Calculated properties

When an O atom (bonded to 1 In, 1 Ga and 1 Zn; 2.83 Å from the defect) at an O vacancy (charge +2; the missing O was bonded to 2 In, 1 Ga and 1 Zn; nearest metals Zn at 2.2 Å, In at 2.5 Å, In at 2.6 Å, Ga at 3.0 Å and Ga at 3.3 Å) in low-density non-crystalline InGaZnO₄ (mass density 5.53 g/cm³) is calculated with DFT (r2SCAN) (remark: such values missed their lab check; a learned potential made the glass; includes a lasting rearrangement of the glass), the NQCC C_Q for ¹⁷O is 5.45 MHz and the EFG tensor asymmetry is 0.76.